| Compound | Symmetry | Functional | Result |
|---|---|---|---|
| SnCaBa | No. 62 | r2SCAN | distance between the nearest calcium and tin atoms 3.25 angstrom; distance between the nearest barium and tin atoms 3.61 angstrom |
| K2CdBr2F2 | I4/mmm | r²SCAN+rVV10 | distance between the nearest cadmium and fluorine atoms 2.26 angstrom; distance between the nearest cadmium and bromine atoms 2.67 angstrom; distance between the nearest potassium and fluorine atoms 2.94 angstrom |